compound & symmetry & functional & result \\
\hline
Fe$_2$Al$_5$Ge$_3$ & Pmma & r2SCAN & density 4.72 g/cm³; energy above competing phases 58 meV/atom; cohesive energy 4.00 eV/atom; states at Fermi level 0.11 per eV per atom \\
B2O3 & R-3c & diffusion Monte Carlo on cohesion (with LDA's fixed nodes, against r2SCAN) & correction by diffusion Monte Carlo to the cohesive energy 0.00 eV per atom \\